compound & case & theory & remark & 0 K thermochemical threshold energy [eV] \\
\hline
gas-phase dissociative ionization e⁻ + MeCHO → HCO + CH3⁺ + 2 e⁻ & parent molecule: acetaldehyde & ωB97M-V//ωB97X-D3(BJ) & - & 13.33 \\
the gas-phase dissociative ionization e⁻ + Mo(NtBu)Cl → MoCl⁺ + NtBu + 2 e⁻ & - & ωB97M-V//ωB97X-D3(BJ) & not checked against measurements & 12.48 \\
gas-phase dissociative electron attachment e⁻ + AlMe2(SiH3) → AlMe2 + SiH3⁻ & - & ωB97M-V//ωB97X-D3(BJ) & not checked against measurements & 1.63 \\
gas-phase ion-pair formation e⁻ + BCl2(OMe) → BCl2⁺ + OCH3⁻ + e⁻ & - & r2SCAN-D4//ωB97X-D3(BJ) & not checked against measurements & 11.53 \\
electron-induced dipolar dissociation of gaseous SiH$_2$BrI into Br⁻ and SiH$_2$I⁺ & - & PBE0-D3(BJ)//ωB97X-D3(BJ) & not checked against measurements & 8.27 \\
the gas-phase dissociative ionization e⁻ + BMe2 → BMe⁺ + CH3 + 2 e⁻ & - & r2SCAN-D4//ωB97X-D3(BJ) & not checked against measurements & 11.78 \\
the gas-phase dissociative ionization e⁻ + Pt(C2H4)(CO)2 → Pt(C2H4)(CO) + CO⁺ + 2 e⁻ & - & r2SCAN-D4//ωB97X-D3(BJ) & not checked against measurements & 15.45 \\
the gas-phase dissociative ionization e⁻ + MgH(OiPr) → Mg(OiPr) + H⁺ + 2 e⁻ & - & B2GP-PLYP-D3(BJ)//ωB97X-D3(BJ) & not checked against measurements & 16.42 \\
gas-phase dissociative ionization e⁻ + MoCp(OMe) → Mo(OMe)⁺ + Cp + 2 e⁻ & - & PBE0-D3(BJ)//ωB97X-D3(BJ) & not checked against measurements & 11.24 \\
gas-phase dissociative ionization e⁻ + GeMe3(StBu) → GeMe3⁺ + StBu + 2 e⁻ & - & ωB97M-V//ωB97X-D3(BJ) & not checked against measurements & 9.63 \\
gas-phase dissociative ionization e⁻ + Ta(NtBu)F → Ta(NtBu)⁺ + F + 2 e⁻ & - & ωB97M-V//ωB97X-D3(BJ) & not checked against measurements; spin-contaminated; a ground state's spin is unsure & 13.03 \\
gas-phase dissociative ionization e⁻ + AlMe2(OAc) → AlMe(OAc)⁺ + CH3 + 2 e⁻ & - & PBE0-D3(BJ)//ωB97X-D3(BJ) & not checked against measurements & 9.58 \\